First-principles data

Crystal; System; Method; Remark; Result
gas-phase dissociative ionization e⁻ + Hdmae → (CH3)2NCH2CH2 + OH⁺ + 2 e⁻; parent molecule: 2-dimethylaminoethanol; r2SCAN-D4//ωB97X-D3(BJ); -; thermochemical threshold energy at 0 K 16.77 eV
amorphous indium-gallium oxide (2:1 In:Ga); "O atom (bonded to 2 In and 1 Ga; 2.53 Å from the defect) at interstitial H (charge -1; as H on metal; nearest metals Ga at 1.5 Å, Ga at 2.6 Å, Ga at 2.9 Å, In at 2.9 Å and In at 3.3 Å)"; DFT-r2SCAN; "not checked against measurements; a learned potential made the glass; usually not the lowest form at this charge; includes a lasting rearrangement of the glass; without the cell's charged background, about 0.2 eV higher per unit of positive charge; with the core hole its sign may differ"; "initial-state O 1s binding-energy shift (relative to its element's mean in the defect-free film) -0.16 eV; initial-state O 1s binding-energy shift (relative to the same atom without the defect) -0.03 eV"